First-principles data

Formula; Space group; Method; Result; observed
LaOBr; P4/nmm; r²SCAN+rVV10; "density 6.13 g/cm³; energy above competing phases -184 meV/atom; cohesive energy 6.19 eV/atom"; density = 6.11 g/cm³ (PbFCl type, X-ray density from lattice constants, X-ray diffraction)
Ca2Sb; I4/mmm; r²SCAN+rVV10; "density 3.58 g/cm³; energy above competing phases -3 meV/atom; cohesive energy 3.47 eV/atom"; Ca2Sb (I4mm): density = 3.65 g/cm³ (single crystal)
Lu2W3O12 (lutetium tungstate); R-3c; r2SCAN meta-GGA; "density 5.07 g/cm³; energy above competing phases -5 meV/atom; cohesive energy 6.75 eV/atom"; -
Sr2SnF6; C2/m; r²SCAN+rVV10; "density 4.58 g/cm³; energy above competing phases 15 meV/atom; cohesive energy 5.07 eV/atom"; -
YPtSn; P-62m; r2SCAN meta-GGA; "density 10.30 g/cm³; energy above competing phases -154 meV/atom; cohesive energy 5.54 eV/atom; states at Fermi level 0.30 per eV per atom"; -
CsAcRh4As4; P4/mmm; r²SCAN+rVV10; "density 8.16 g/cm³; energy above competing phases 52 meV/atom; cohesive energy 4.84 eV/atom; states at Fermi level 0.49 per eV per atom"; -
TlBaOBr; P21/m; rev-vdW-DF2; density 6.54 g/cm³; -
YPd2Si2; I4/mmm; r2SCAN meta-GGA; "density 7.00 g/cm³; energy above competing phases -71 meV/atom; cohesive energy 5.31 eV/atom; states at Fermi level 0.44 per eV per atom"; -
Ca3Sb4O13; R3m; r2SCAN meta-GGA; "density 4.92 g/cm³; cohesive energy 4.78 eV/atom"; -
LiBiZrF8; I-4; BEEF-vdW; density 4.95 g/cm³; -
Al4C3 (aluminum carbide); Fd-3m; r2SCAN meta-GGA; "density 3.06 g/cm³; cohesive energy 5.52 eV/atom"; Al4C3 (R-3m): density = 2.99 g/cm³ (specific gravity)
CsZr2TeS3; I4/mmm; r²SCAN+rVV10; "density 4.59 g/cm³; cohesive energy 5.10 eV/atom"; -
Hf2CuSi6; Cmmm; r2SCAN meta-GGA; "density 6.96 g/cm³; energy above competing phases 156 meV/atom; cohesive energy 5.21 eV/atom; states at Fermi level 0.46 per eV per atom"; -
gudmundite (FeSbS); -; DFT (PBEsol); density 7.27 g/cm³; density = 6.72 g/cm³ (gudmundite)
ZnBeTe2; Pmn21; r²SCAN+rVV10; "density 5.45 g/cm³; energy above competing phases 13 meV/atom; cohesive energy 3.13 eV/atom"; -
Cs3Cd2Cl7; I4/mmm; r2SCAN meta-GGA; "density 3.79 g/cm³; energy above competing phases -1 meV/atom; cohesive energy 2.97 eV/atom"; -
V2Mo2O11; P-1; r²SCAN+rVV10; "density 4.11 g/cm³; energy above competing phases 20 meV/atom"; -
Sr(OH)2 (strontium hydroxide); Pnma; r²SCAN+rVV10; "density 3.55 g/cm³; energy above competing phases -55 meV/atom; cohesive energy 4.48 eV/atom"; -
TbTh2Al6; Cmmm; r2SCAN meta-GGA; "density 6.28 g/cm³; states at Fermi level 0.331 per eV per atom"; -
FeCoAlSi; F-43m; r2SCAN meta-GGA; "density 6.60 g/cm³; energy above competing phases 20 meV/atom; cohesive energy 4.81 eV/atom; states at Fermi level 0.21 per eV per atom"; -
PbBiO(PO4); P-1; r2SCAN meta-GGA; "density 7.17 g/cm³; energy above competing phases -4 meV/atom; cohesive energy 4.76 eV/atom"; -
PbSnO2; Pmma; r²SCAN+rVV10; "density 7.89 g/cm³; energy above competing phases 98 meV/atom; cohesive energy 4.40 eV/atom"; -
antiperovskite Tb3AlC; -; r2SCAN meta-GGA; "density 7.26 g/cm³; states at Fermi level 0.137 per eV per atom"; -
CdAlBSe4; I-4; r²SCAN+rVV10; "density 4.71 g/cm³; energy above competing phases 40 meV/atom; cohesive energy 3.78 eV/atom"; -
Y2RuGe; Fm-3m; r2SCAN meta-GGA; "density 6.96 g/cm³; energy above competing phases 218 meV/atom; cohesive energy 5.11 eV/atom; states at Fermi level 0.51 per eV per atom"; -
NaLaRuSi; P4/nmm; r²SCAN+rVV10; "density 4.77 g/cm³; energy above competing phases 34 meV/atom; cohesive energy 4.81 eV/atom; states at Fermi level 0.63 per eV per atom"; -
TaSe2Cl2; P-1; r²SCAN+rVV10; "density 5.76 g/cm³; energy above competing phases 59 meV/atom; cohesive energy 4.38 eV/atom"; -
Pb5Sn4Te10; C2/m; r2SCAN meta-GGA; "density 7.15 g/cm³; energy above competing phases 12 meV/atom; cohesive energy 2.99 eV/atom; states at Fermi level 0.03 per eV per atom"; -
Ta2Au; Cmme; r2SCAN meta-GGA; "density 17.35 g/cm³; energy above competing phases 96 meV/atom; cohesive energy 6.49 eV/atom; states at Fermi level 0.90 per eV per atom"; -
Lu2Zr3Pt3; Ama2; r2SCAN meta-GGA; "density 12.19 g/cm³; cohesive energy 6.34 eV/atom; states at Fermi level 1.032 per eV per atom"; -
Ba2BiInO6; I4/mmm; r2SCAN meta-GGA; "density 7.59 g/cm³; energy above competing phases 12 meV/atom; cohesive energy 4.71 eV/atom"; -
LaAl2Si2; P-3m1; r2SCAN meta-GGA; "density 3.80 g/cm³; energy above competing phases -6 meV/atom; states at Fermi level 0.38 per eV per atom"; -